Ru6NbTi5 (Immm, no. 71)
functional: r²SCAN+SOC
remark: doubtful: it includes the strain energy of another functional's geometry
ΔEf: -0.75 eV per atom

Mo3Nb2Se10 (Cm, no. 8)
functional: MACE-MPA-0 (machine-learned potential)
remark: doubtful: it includes the strain energy of another functional's geometry
ΔEf: -0.74 eV per atom